Calculated properties

compound & space group & system & method & remark & result \\
\hline
cubic Y$_2$O$_3$ & Ia$\bar{3}$ & N$_\text{O}$-Al$_\text{Y}$ complex, charge +2, C1 symmetry, local vibrational mode: the highest of 5, mainly a stretch of O-N & r²SCAN & its lab check passed, but had no case like this & harmonic wavenumber shift Δν for ¹⁵N-for-¹⁴N substitution at the defect's nitrogen atom -16.4 cm⁻¹; harmonic isotopic shift on replacing ¹⁶O with ¹⁸O at a site 1.41 Å from the defect's N -25.2 cm⁻¹ \\
wurtzite GaN & P63mc & B on Ga's site next to Be on Ga's site, charge 0, Cs symmetry, local vibrational mode: the 3rd highest of 11 & r²SCAN & may lie within the host's longitudinal optical band & change in harmonic wavenumber when the defect's boron-11 atom is replaced by boron-10 3.2 cm⁻¹ \\
4H-SiC & P63mc & B on Si's site next to Ga on Si's site, 4H polytype, charge -1, C1 symmetry, local vibrational mode: the highest of 3, in a phonon gap & r²SCAN & its lab check passed, but had no case like this & change in harmonic wavenumber when the defect's boron-11 atom is replaced by boron-10 4.3 cm⁻¹; ¹²C→¹³C isotope shift of the harmonic frequency for one C atom 1.76 Å from the defect's B -6.5 cm⁻¹ \\
MgO & Fm-3m & Al on Mg's site next to interstitial H, charge 0, Cs symmetry, local vibrational mode: the 3rd highest of 4 & r²SCAN & - & H→D isotope shift of the defect's harmonic vibrational frequency -410.1 cm⁻¹; ratio of harmonic wavenumbers before and after replacing the H atom in the defect with deuterium 1.377; harmonic isotopic shift on replacing ¹⁶O with ¹⁸O at a site 1.79 Å from the defect's Al -2.1 cm⁻¹ \\
cubic In$_2$O$_3$ & - & O$_\text{i}$-Hf$_\text{In}$ complex, charge -1, C1 symmetry, local vibrational mode: the 4th highest of 5, mostly of atoms other than the defect's O & r²SCAN & its lab check passed, but had no case like this; may lie within the host's longitudinal optical band & harmonic ¹⁶O → ¹⁸O isotope shift for the defect O atom -2.7 cm⁻¹ \\
A-type La$_2$O$_3$ & - & H$_\text{i}$-Zr$_\text{La}$ complex, charge 0, C1 but nearly Cs symmetry, local vibrational mode: the 3rd highest of 5 & r²SCAN & the structure may be metastable in r2SCAN & H→D isotope shift of the defect's harmonic vibrational frequency -197.4 cm⁻¹; ratio of harmonic wavenumbers before and after replacing the H atom in the defect with deuterium 1.318 \\
ordered Hf$_{0.5}$Zr$_{0.5}$O$_2$ & Pc & N$_\text{O}$-C$_\text{O}$ complex, polar orthorhombic phase, Hf and Zr in alternate (001) planes, charge +3, at a 4-fold site of O and a 3-fold site of O, C1 symmetry, local vibrational mode: the 2nd highest of 3, mainly a stretch of O-C & r²SCAN & its lab check passed, but had no case like this; the structure may be metastable in r2SCAN & harmonic wavenumber shift Δν for ¹⁵N-for-¹⁴N substitution at the defect's nitrogen atom -0.7 cm⁻¹; harmonic isotopic shift Δν relative to ¹²C on ¹³C labeling of the defect's C atom -27.9 cm⁻¹; harmonic isotopic shift on replacing ¹⁶O with ¹⁸O at a site 1.37 Å from the defect's C -15.7 cm⁻¹ \\